| Crystal | Symmetry | Case | Functional | Remark | Result |
|---|---|---|---|---|---|
| dangling bond of O3≡Si• type near the SiO2/Si0.5Ge0.5(001) interface (Si0.5Ge0.5 strained to Si) | - | 3.6 Å into the amorphous SiO2 from interface 2, total charge 0, reaction: Si-H + HCl → Si-Cl + H2 | HSE06 + transition-state theory with a kT/h prefactor | one path at one site in one model; not checked against measurements | log10 of the zero-point-corrected forward rate per second (at 125 °C) -7.1; log10 of the zero-point-corrected forward rate per second (at 400 °C) 1.3 |
| CuCl(110) | - | reaction Cu(en)* + Cl* → Cu vacancy + CuCl(en)(g) (en = ethylenediamine) at a top Cu atom (originally bonded to 3 Cl), 1.60 nm² cell | r²SCAN+rVV10 | not checked against measurements; the whole slab distorted, so it may not be the real surface | desorption energy of the etch product 2.57 eV |
| amorphous In-Ga-Zn-O (In:Ga:Zn = 3:1:1) | - | O atom (neighbours Zn at 2.10 Å (which has 4 O), In at 2.10 Å (5 O), In at 2.18 Å (5 O), In at 2.24 Å (6 O)), defect-free quenched configuration #5, spectral broadening 1 eV, measured ZnO peak used as the energy calibration standard | r²SCAN with a full core hole | such values missed their lab check; a learned potential made the glass | onset of the O K-edge absorption (where the cross-section reaches 0.25 Mb) 531.24 eV; centroid of the O K-edge absorption (over 528 to 548 eV) 538.63 eV; peak energy of the O K-edge absorption (1st of 4 peaks) 533.5 eV; peak energy of the O K-edge absorption (2nd of 4 peaks) 537.9 eV; peak energy of the O K-edge absorption (3rd of 4 peaks) 539.9 eV; peak energy of the O K-edge absorption (4th of 4 peaks) 545.5 eV |
| short-circuited TiN(111)/Pca2_1-Hf0.5Zr0.5O2(001)/TiN(111) heterostructure with each electrode terminated by its Ti plane | - | 8 cation planes thick, ordered alloy, rock-salt TiN strained to fit the film, single domain, polarization counted from cubic fluorite, with Ga in place of all the outermost cations and 1/2 O removed for each outermost cation at its top interface, polarized toward the top interface, planes counted from the interface that the polarization points away from | r²SCAN+rVV10 | not checked against measurements; an interface reacted | density of states at the Fermi level in cation plane 7 0.014 per eV per cation; density of states at the Fermi level in cation plane 8 0.095 per eV per cation |
| InGaZnO4 in a low-density amorphous state at 4.75 g/cm³ | - | Zn atom (neighbours O at 1.89, 1.90, 2.03 and 2.04 Å; nearest metal In at 2.87 Å; 7.02 Å from the defect) at an O vacancy holding one H (charge 0; as H on metal; the missing O was bonded to 1 In, 1 Ga and 1 Zn; nearest metals In at 2.1 Å, Zn at 2.1 Å, Ga at 3.0 Å, Ga at 3.5 Å and Zn at 3.7 Å) | HSE06 on r²SCAN geometries | not checked against measurements; a learned potential made the glass; the isotropic part lacks core polarization; this form is never the stable one in HSE06 | isotropic ⁶⁷Zn hyperfine coupling 4.2 MHz; principal ⁶⁷Zn hyperfine value (smallest in size) 3.0 MHz; principal ⁶⁷Zn hyperfine value (middle in size) 3.6 MHz; principal ⁶⁷Zn hyperfine value (largest in size) 5.9 MHz |
| isolated Ti adatom on clean anatase TiO2(101) | - | - | r²SCAN+rVV10 | this method missed its lab check on metal adatoms; one such structure, met by chance | adsorption energy from the free atom, once it has entered or rearranged the surface -6.313 eV |
| amorphous In-Ga-Zn-O (In:Ga:Zn = 1:2:1) | - | In atom (bonded to 6 O; to 5 O without the defect; 2.70 Å from the defect) at interstitial H (charge -1; as a hydroxyl; nearest metals In at 2.5 Å, Zn at 2.6 Å, In at 2.7 Å, In at 2.7 Å and Zn at 2.8 Å) | r²SCAN | not checked against measurements; a learned potential made the glass; it may ionize in a larger cell; metals trap two of the electrons, and in HSE06 such forms are almost never as stable as charge +1; includes a lasting rearrangement of the glass; without the cell's charged background, about 0.2 eV higher per unit of positive charge; with the core hole its sign may differ | initial-state In 1s binding-energy shift (relative to its element's mean in the defect-free film) -0.14 eV; initial-state In 1s binding-energy shift (relative to the same atom without the defect) -0.10 eV |
| Y_Sr-doped cubic SrTiO3 (Pm-3m) at 12.5% Sr-site occupancy (2.1×10^21 cm^-3) | - | periodically repeated neutral dopants, lattice constants fixed at the undoped r2SCAN values, no SOC | TASK on r²SCAN geometries | not checked against measurements; forms that distort the whole host were lower | dopant scattering potential for electrons (rms matrix element times cell volume, between states 0.80 Å⁻¹ apart and 0.09 eV from the band edge) 5 eV Å³ |
| amorphous In-Ga-Zn-O (In:Ga:Zn = 2:3:1) | - | Ga atom (bonded to 4 O; to 5 O without the defect; 2.14 Å from the defect) at an O vacancy holding one H (charge -1; as H on metal; the missing O was bonded to 1 In, 1 Ga and 2 Zn; nearest metals Zn at 1.8 Å, Zn at 1.9 Å, Ga at 2.1 Å, In at 2.4 Å and In at 3.4 Å) | HSE06 on r²SCAN geometries | such values missed their lab check; a learned potential made the glass; metals trap two of the electrons, and in HSE06 such forms are almost never as stable as charge +1 | quadrupole coupling C_Q of ⁷¹Ga 48.6 MHz |
| an O vacancy in amorphous In-Ga-Zn oxide (In:Ga:Zn = 3:2:1) | - | 174-atom sample no. 1 | DD-PBE0 + transition-state theory with r²SCAN prefactors | a learned potential made the glass; not checked against measurements | log10 of the defect's diffusivity in cm²/s (charge +2, at 300 °C) -13.4 |
| the reaction Ir(CH2CHCH2)(CO)2* → Ir(CH2CHCH2)(CO)* + CO* on Ir(100) | - | - | RPBE//rev-vdW-DF2 | - | activation barrier from the adsorbed reactant 0.06 eV |
| zinc-blende InAs | F-43m | Au on In's site, neutral, 2 unpaired electrons, 1e20 defects/cm³ | PBEsol (partly with r²SCAN force constants) + T-matrix and Boltzmann transport | the same calculation in r2SCAN missed its lab check; leaves out scattering by the defect's spin or reorientation; from a small supercell, whose images affect the defect strongly; the host's gap nearly or wholly closes in this functional | lattice thermal conductivity at 300 K (free paths limited by boundaries to 20 nm) 2.27 W/(m K); lattice thermal conductivity at 300 K (free paths limited by boundaries to 100 nm) 3.90 W/(m K); lattice thermal conductivity at 300 K (free paths limited by boundaries to 1000 nm) 6.24 W/(m K) |
| H-Ge(111) surface with each top Ge atom singly terminated | - | etch step (*Ge)GeH2Cl + HF(g) + H2O(g) → *GeH + GeH2ClF(g) + H2O(g) (HF breaking the last Ge-Ge back bond, with H2O as the proton's relay), lateral cell size: 1.25 nm² | r²SCAN+rVV10 | this method missed its lab check on barriers; a barrierless path may exist | activation barrier (from the adsorbed state) 1.54 eV; transition-state energy (relative to the separated reactants) 0.71 eV; reverse barrier (from the adsorbed products) 1.15 eV |
| Ru substituting for Mo at the (112)[1-10] symmetric tilt grain boundary in C11b MoSi2 | - | 1.22 solute atoms per nm² | r²SCAN + Landauer transport | this method missed its lab check on pure metals' clean boundaries; the functionals differ widely on the added resistance; may not be converged; sensitive to the cell, as the crystal has few channels | specific resistance added to the clean boundary's 2.4 fΩ m²; specific resistance 17.3 fΩ m²; mean electron reflection probability 69.2 %; Landauer conductance per area 0.04006 ×10¹⁵ S/m² |
| polar Pca2_1 ZrO2(001) slab between two RuAl(110) electrodes held at the same potential | - | 8 cation planes thick, CsCl-type RuAl strained to fit the film, abrupt single-domain model, polarization counted from cubic fluorite, polarized from bottom to top, with one O moved from the film's outermost layer into the electrode at the top interface, one per 80 Å², neutral cell | spin-polarized r²SCAN+rVV10 on geometries relaxed without spin | the same calculation in r2SCAN+rVV10 missed its lab check; includes a change in the film far from the defect; includes a slide or shear of the stack | energy to move that O into the electrode 1.93 eV |
| gas-phase dissociation Nb(SiMe3)F4 → NbF4 + SiMe3 | - | - | PBE0-D3(BJ)//ωB97X-D3(BJ) | not checked against measurements | bond dissociation energy at 0 K 1.95 eV |